Calculated properties

Crystal, Functional, Remark, Energy barrier for migration along [1-10] of the pair formed by W on a Mo site and a Mo vacancy [eV], Energy barrier for migration along [22-1] of the pair formed by W on a Mo site and a Mo vacancy [eV], Barrier to tungsten migration by an interstitial or interstitialcy mechanism along [1-10] [eV], Barrier to tungsten migration by an interstitial or interstitialcy mechanism along [22-1] [eV]
W diffusion along the Σ9 (114)[1-10] symmetric tilt grain boundary in bcc Mo, PBEsol, the same calculation in r2SCAN missed its lab check, 1.33, 1.33, 1.02, 1.10